First-principles data

- CaCu3Sn4O12 (Im-3): PBEsol+DMFT largest lasting moment of a d shell in the paramagnet 0.856 μB, largest instantaneous moment of a d shell 0.940 μB
- Ti$_{3}$VAl$_{2}$C$_{2}$ (P$\bar{3}$m1), P$_{C}$ (site 3 of 3), 8.33% P: PBEsol+DMFT largest lasting moment of a d shell in the paramagnet 0.191 μB, largest instantaneous moment of a d shell 1.805 μB
- MnSnF$_{6}$ (P$\bar{1}$), Fe$_{Mn}$, 1 in 4: PBEsol+DMFT largest lasting moment of a d shell in the paramagnet 4.912 μB, largest instantaneous moment of a d shell 4.921 μB
- Fe2Al, (0001) film, about 10 Å thick ({111} on the underlying cubic axes): PBEsol+DMFT largest lasting moment of a d shell in the paramagnet 2.302 μB, largest instantaneous moment of a d shell 2.537 μB
- Ba3MnN3 (P63/m): PBEsol+DMFT largest lasting moment of a d shell in the paramagnet 1.307 μB, largest instantaneous moment of a d shell 2.091 μB
- ScCoPtGa (F$\bar{4}$3m), (110)-oriented surface, 4.3 Å film: PBEsol+DMFT largest lasting moment of a d shell in the paramagnet 0.251 μB, largest instantaneous moment of a d shell 1.437 μB, mass enhancement of the quasiparticles 1.306
- NbCr$_{2}$Se$_{6}$ (C2/m): PBEsol+DMFT largest lasting moment of a d shell in the paramagnet 2.922 μB, largest instantaneous moment of a d shell 3.216 μB
- hexagonal SrNiO3 (P63/mmc): PBEsol+DMFT largest lasting moment of a d shell in the paramagnet 0.043 μB, largest instantaneous moment of a d shell 1.180 μB
- MnAl (Pm$\bar{3}$m), W$_{Al}$, 12.5% W: PBEsol+DMFT largest lasting moment of a d shell in the paramagnet 2.276 μB, largest instantaneous moment of a d shell 2.815 μB
- delafossite CuInO$_{2}$, Mn$_{Cu}$, 1 in 7: PBEsol+DMFT largest lasting moment of a d shell in the paramagnet 4.703 μB, largest instantaneous moment of a d shell 4.736 μB
- La$_{3}$CrAlS$_{7}$ (P6$_{3}$): PBEsol+DMFT largest lasting moment of a d shell in the paramagnet 3.848 μB, largest instantaneous moment of a d shell 3.980 μB
- AgCo2GaF8 (Cmmm): PBEsol+DMFT (remark: not the ground state) largest lasting moment of a d shell in the paramagnet 2.956 μB, largest instantaneous moment of a d shell 2.965 μB
- FePtMn3Ni3 (Pm): PBEsol+DMFT largest lasting moment of a d shell in the paramagnet 3.387 μB, largest instantaneous moment of a d shell 3.585 μB
- Fe3Ir (Fm-3m), Mn substituting for Fe (next to 8 Fe), 1 in 24: PBEsol+DMFT largest lasting moment of a d shell in the paramagnet 3.280 μB, largest instantaneous moment of a d shell 3.528 μB
- fergusonite YNbO$_{4}$ (C2/c), H$_{O}$ (4-fold site), 1 in 16: PBEsol+DMFT largest lasting moment of a d shell in the paramagnet 0.818 μB, largest instantaneous moment of a d shell 1.553 μB
- RhTeBr (P2$_{1}$/m), freestanding sheet, 1 layer: PBEsol+DMFT largest lasting moment of a d shell in the paramagnet 0.016 μB, largest instantaneous moment of a d shell 1.143 μB
- B1 NbC, Mn$_{Nb}$, 1 in 16: PBEsol+DMFT largest lasting moment of a d shell in the paramagnet 2.634 μB, largest instantaneous moment of a d shell 3.047 μB
- TiRu$_{2}$NiAl$_{2}$ (P4mm): PBEsol+DMFT largest lasting moment of a d shell in the paramagnet 0.056 μB, largest instantaneous moment of a d shell 1.558 μB, mass enhancement of the quasiparticles 1.139
- Ir$_{2}$CuZn$_{5}$ (I4/mmm), Rh$_{Ir}$, 1 in 8: PBEsol+DMFT largest lasting moment of a d shell in the paramagnet 0.045 μB, largest instantaneous moment of a d shell 0.986 μB
- MgCN$_{2}$ (R$\bar{3}$m), Co$_{Mg}$, 1 in 16: PBEsol+DMFT largest lasting moment of a d shell in the paramagnet 2.819 μB, largest instantaneous moment of a d shell 2.856 μB
- Y$_{2}$MnZrS$_{6}$ (R3): PBEsol+DMFT largest lasting moment of a d shell in the paramagnet 4.742 μB, largest instantaneous moment of a d shell 4.770 μB
- Mn$_{3}$B$_{4}$ (Immm), (100)-oriented surface, 5.8 Å film: PBEsol+DMFT largest lasting moment of a d shell in the paramagnet 3.336 μB, largest instantaneous moment of a d shell 3.536 μB
- Ti2TaSn (P4/mmm): PBEsol+DMFT largest lasting moment of a d shell in the paramagnet 0.099 μB, largest instantaneous moment of a d shell 1.638 μB, mass enhancement of the quasiparticles 1.121
- NiSnSb (R$\bar{3}$m): PBEsol+DMFT largest lasting moment of a d shell in the paramagnet 0.049 μB, largest instantaneous moment of a d shell 0.955 μB